DFT results

[r2SCAN+rVV10] Cs3H4I4Rb5S4 in R3m, No. 160: computed band gap = 3.94 eV
[r²SCAN] CoFe2 in C2/m, No. 12: bulk modulus = 196 GPa
[r²SCAN] Cs6O7Ti2 in P2_1/c, No. 14, (1 0 1) surface: surface energy = 0.23 J/m²
[r²SCAN] Ca4O5Sc2 in P-3m1, No. 164: contrast of the reflectance between polarisations at 555 nm = 4 points
[G₀W₀@r2SCAN] AsCd2Ge2P3 in P222_1, No. 17: complexity factor of the holes by G0W0 = 1.0, hole mass by G0W0, in the lightest direction = 0.18 mₑ, hole mass by G0W0, in the heaviest direction = 0.44 mₑ, assured complexity factor of the holes by G0W0 = 1.0, assured density-of-states mass of the holes by G0W0 = 0.30 mₑ
[Boltzmann equation in r2SCAN] IrO6RbTa in Imm2, No. 44, temperature: 300: mean width of the phonons, as a share of their frequency, in r2SCAN at 300 K = 4.4 %, share of the lattice thermal conductivity that is tunnelling between modes at 300 K by the Boltzmann equation in r2SCAN = 25.52 %
[HSE06] Ge2O6Pb in P321, No. 150: computed band gap = 1.88 eV
[r2SCAN+rVV10] NbO2 in P2_1/c, No. 14, (1 0 -1) surface: surface energy = 1.50 J/m²
[HSE06] CuAu-ordered InAlAs2 in P-4m2: computed least direct gap = 1.46 eV, density = 4.75 g/cm³, energy above competing phases = 14 meV/atom
[HSEsol] BIr in F-43m, No. 216 (remark: without LO-TO splitting): highest zone-center phonon frequency = 639 cm⁻¹
[r²SCAN] Be2CuGe3Hf3 in P-62m, No. 189, (30-32) surface: work function = 4.31 eV
[r2SCAN+U] Ag2BiNi2V3O12 in I41/acd: density = 6.06 g/cm³, energy above competing phases = 22 meV/atom
[HSE06] GeMg6O8 in Fm-3m, No. 225: computed least direct gap = 6.18 eV
[r2SCAN+D4] AsRhSe in P2_13, No. 198, (2 0 1) surface: surface energy = 1.63 J/m²
[r2SCAN+D4] Y2NH2 in P-3m1: shear modulus = 83 GPa, Young's modulus = 203 GPa
[r²SCAN] YZn2Ga in Cmcm, (110) surface: work function = 3.41 eV
[PBEsol] CaGeSi4 in P-3m1, No. 164: shear modulus = 43 GPa, Young's modulus = 108 GPa
[r2SCAN+rVV10] PbS2 in Pa-3, No. 205: volume = 27.2 Å³ per atom
[G₀W₀@r2SCAN] Ba2PdRb6 in P-3m1, No. 164, start: r²SCAN: lifetime of electrons at 2 eV by G0W0 = 2.3 fs, inelastic mean free path of electrons at 2 eV by G0W0 = 0.7 nm, lifetime of holes at 2 eV by G0W0 = 3.6 fs, inelastic mean free path of holes at 2 eV by G0W0 = 0.9 nm, inelastic mean free path of electrons at 5 eV by G0W0 = 0.1 nm
[r²SCAN] β-GaN, temperature: 300: lattice thermal conductivity in its best direction at 300 K by the Boltzmann equation in r2SCAN = 224.03 W/(m K), mean lattice thermal conductivity with one isotope of each element at 300 K by the Boltzmann equation in r2SCAN = 322.93 W/(m K), share of the heat-carrying phonons' scattering that is by four-phonon collisions at 300 K by the Boltzmann equation in r2SCAN = 6.0 %, free path beyond which half of the heat is carried at 300 K by the Boltzmann equation in r2SCAN = 290.3 nm, lattice thermal conductivity along a at 300 K by the Boltzmann equation in r2SCAN = 224.03 W/(m K), lattice thermal conductivity along b at 300 K by the Boltzmann equation in r2SCAN = 224.03 W/(m K) [measured: GaN (P63mc): thermal conductivity = 2 W/(cm K), or 200 W/(m K) (single crystal, 1e+18 carriers per cm³, in the basal plane, 298 K, n-type, laser flash)]
[r²SCAN] Co3PtSi4 in R3, No. 146: computed band gap = 0.00 eV
[HSE06 with spin-orbit coupling] GePtTe in P2_13, No. 198: computed band gap = 0.48 eV
[r2SCAN+rVV10] Mg3WO2(OH)2S2 in P3m1: density = 4.75 g/cm³, energy above competing phases = 38 meV/atom, cohesive energy = 5.00 eV/atom
[r2SCAN, with HSE06's ε∞] Gd5O14TaTi2 in P1, No. 1: highest vibration at Γ, with the longitudinal shift = 827 cm⁻¹, largest principal refractive index = 2.13
[PBEsol] HfNb3C4 in P-3m1: density = 9.31 g/cm³, energy above competing phases = 35 meV/atom, states at Fermi level = 0.46 per eV per atom
[r²SCAN] Ac8O24ScY7 in P-1, No. 2: shear modulus = 67 GPa, Young's modulus = 174 GPa
[HSE06] Ba2LiO12P3Zr in P6_3, No. 173: computed band gap = 5.55 eV
[r²SCAN] Be2PCl in I-42d: volume = 16.1 Å³ per atom
[r²SCAN] Al4Cu3Si4 in Ibam, No. 72: bulk modulus = 106 GPa
[r2SCAN+rVV10] Ge2Te3 in R-3m, No. 166: spin polarisation of the current, negative for the minority spin = 0.00 %, root-mean-square Fermi velocity = 6.23 10⁵ m/s, lowest plasma frequency of any direction = 3.49 eV, resistivity times mean free path = 17.7 10⁻¹⁶ Ω m², resistivity times mean free path, along the best axis = 16.0 10⁻¹⁶ Ω m², resistivity times mean free path, along the worst axis = 22.5 10⁻¹⁶ Ω m²
[r2SCAN+rVV10] SrGe5(P2Se6)3 in Pc: volume = 25.6 Å³ per atom
[r2SCAN, intrinsic part, bands filled at 300 K] OTa6 in C2/m, No. 12: spin Hall conductivity in r2SCAN with the spin along its own flow = 200 ħ/e S/cm, spin Hall conductivity in r2SCAN = -597 ħ/e S/cm